Computed values

At the r²SCAN on r²SCAN+rVV10 geometries level, one Ne atom in amorphous SiO2 of low density (remark: not checked against measurements; the glass is a bond-switching model; in some cells the barrier is only a lower bound for its path, or a lower path may be missing, or the top is approximate, as no saddle converged) shows a barrier to permeation (highest point of the easiest path through the glass, relative to the free gas, median over 5 cells) of -0.02 eV and a barrier to diffusion (highest point of the easiest path through the glass, relative to the lowest site, median over 5 cells) of 0.03 eV.